Zr₄AlC₂Sb in P6̄m2, V_{Sb}× center, 32-atom cell, from the pure elements / rev-vdW-DF2 (remark: doubtful: it includes the strain energy of another functional's geometry) / E_f: 2.09 eV
In2Ga2S5Se in C2, neutral S vacancy (site 1 of 3), 30-atom cell, from the pure elements / GGA-PBEsol / E_f: 1.32 eV
hexagonal LaH3O3 in P63/m, neutral Li interstitial, 28-atom cell, from the pure elements / HSE / E_f: 0.85 eV
Sc3ZrO in Cm, neutral Zr vacancy (12-fold site), 30-atom cell, from the pure elements / LDA (remark: doubtful: it includes the strain energy of another functional's geometry) / E_f: 2.23 eV
Mg₂In₃ in R3̄m, V_{In}× center (next to 6 In and 6 Mg), 35-atom cell, In-rich / GGA-PBEsol (remark: doubtful: it relaxed to a cell whose proportions differ from the given one's by over 8%) / E_f: 0.81 eV
LiHg₂AlSe₄ in I4̄, Hg_{Li}× center, 40-atom cell, from the pure elements / LDA (remark: doubtful: it includes the strain energy of another functional's geometry) / E_f: 2.32 eV
Ca₂CuZn₄Ge₃ in P4̄m2, Cuᵢ× center, 30-atom cell, from the pure elements / GGA-PBEsol / E_f: 1.03 eV
Hf₃C₂Sb in P6₃/mmc, Cᵢ× center, 36-atom cell, from the pure elements / HSE (remark: doubtful: it includes the strain energy of another functional's geometry) / E_f: 2.06 eV
Al7P3As4 in R3m, neutral Al-on-As antisite (site 2 of 4), 56-atom cell, from the pure elements / AM05 (remark: doubtful: it includes the strain energy of another functional's geometry) / E_f: 3.50 eV
Al₂GaB₃N₆ in P31m, Ga_{Al}× center, 36-atom cell, from the pure elements / PET-OMat-S (machine-learned potential) / E_f: 2.11 eV
KNaZn₃O₄ in Cm, Na_{Zn}× center (site 2 of 3), 27-atom cell, from the pure elements / SevenNet-l3i5 (machine-learned potential) / E_f: 0.69 eV
Ti3PtSi4 in Pm, neutral Ti vacancy (site 2 of 3), 32-atom cell, from the pure elements / vdW-DF (remark: doubtful: it includes the strain energy of another functional's geometry) / E_f: 1.39 eV
TaNb2W2Mo in Amm2, neutral Nb vacancy (14-fold site), 24-atom cell, from the pure elements / HSE (remark: doubtful: it includes the strain energy of another functional's geometry) / E_f: 3.85 eV
ScOF in Fddd, V_{O}× center, 48-atom cell, from the pure elements / HSE / E_f: 6.87 eV
Ti₄WC₄N in R3̄m, V_{C}× center (next to 3 Ti and 3 W), 40-atom cell, from the pure elements / GGA-PBEsol / E_f: -0.06 eV
Hf₆PtIn₂ in P6̄2m, V_{Hf}× center (13-fold site), 27-atom cell, from the pure elements / GGA-PBEsol / E_f: 2.37 eV
Mg₃HfPd₄ in P4/mmm, V_{Hf}× center, 32-atom cell, from the pure elements / PET-MAD-S 1.6 (machine-learned potential) / E_f: 2.08 eV
Sr2MnS2F2 in P-4m2, neutral Sr-on-Mn antisite, 28-atom cell, from the pure elements / HSE (remark: doubtful: it includes the strain energy of another functional's geometry) / E_f: 0.01 eV
MoPt₇ in I4/mmm, V_{Mo}× center, 40-atom cell, Pt-rich / GGA-PBEsol / E_f: 0.00 eV
Zr₂AlN in R3̄m, V_{Zr}× center, 52-atom cell, from the pure elements / PET-OMAD-S (machine-learned potential) / E_f: 3.45 eV
InAl3As3Sb in C2, neutral As vacancy (next to 2 Al and 2 In), 48-atom cell, from the pure elements / PET-OMat-S (machine-learned potential) / E_f: 2.68 eV
SnGe6Si in Amm2, neutral Ge vacancy (site 1 of 4), 32-atom cell, from the pure elements / GGA-PBEsol / E_f: 1.86 eV
NbWMo₂C₂ in P2₁, V_{Mo}× center (site 1 of 2), 24-atom cell, from the pure elements / SOGGA (remark: doubtful: it includes the strain energy of another functional's geometry) / E_f: 3.77 eV
VW₄Ge₂Si₈ in Fmm2, Ge_{W}× center (next to 3 Ge and 7 Si), 45-atom cell, from the pure elements / r²SCAN / E_f: 4.65 eV
CsKCdSn in Amm2, neutral K-on-Cs antisite, 32-atom cell, from the pure elements / r²SCAN / E_f: -0.01 eV
HfAgZn₁₄ in Amm2, V_{Zn}× center (next to 12 Zn), 32-atom cell, from the pure elements / r2SCAN+D3(BJ)-ATM+SOC (remark: doubtful: it includes the strain energy of another functional's geometry) / E_f: 0.65 eV
Ca₃Pd₂ in R3̄, V_{Ca}× center (4-fold site), 30-atom cell, Ca-rich / GGA-PBEsol / E_f: 2.35 eV
Tl2CN2 in P-1, neutral Tl vacancy (site 2 of 3), 30-atom cell, from the pure elements / GGA-PBEsol / E_f: 1.30 eV
Sr₂Pd₄Sn₃As in P4̄m2, Sn_{Pd}× center (site 2 of 3), 30-atom cell, from the pure elements / r²SCAN / E_f: 0.88 eV
CaRhAl₁₁ in P1̄, V_{Al}× center (next to 12 Al, 1 Ca and 1 Rh), 26-atom cell, from the pure elements / GGA-PBEsol / E_f: 0.92 eV
CrCo₃ in P4/mmm, V_{Cr}× center, 32-atom cell, Co-rich / PET-OMat-S (machine-learned potential) / E_f: 2.23 eV
Ca₂PtZn₃Ga₄ in P4̄m2, Pt_{Ga}× center (site 2 of 3), 30-atom cell, from the pure elements / HSE (remark: doubtful: it includes the strain energy of another functional's geometry) / E_f: -1.23 eV